Computed values

crystal; case; method; remark; result
0°-aligned GaSe bilayer with one layer shifting laterally from AbbA BccB to AbbA CaaC registry; under a vertical pressure of 4 GPa, sites lettered from the bottom, anions in capitals; r2SCAN+rVV10; "not checked against measurements; the shear stress is rough"; maximum interfacial shear stress between the sliding layers 902 MPa
a bilayer of GaSe-type GaInS2 (S-In-Ga-S from the bottom) on GaSe sliding from AbbA BccB to AbbA CaaC stacking; sites lettered from the bottom, anions in capitals, strained to a common lattice; r2SCAN+rVV10; "not checked against measurements; the shear stress is rough"; peak interlayer shear stress (out of AbbA CaaC stacking) 291 MPa
parallel bilayer of GaSe-type AlS on PtS2 sliding from AbC AbbA to AbC BccB stacking; sites lettered from the bottom, anions in capitals, strained to a common lattice; DFT (LDA); not checked against measurements; peak interlayer shear stress (out of AbC AbbA stacking) 456 MPa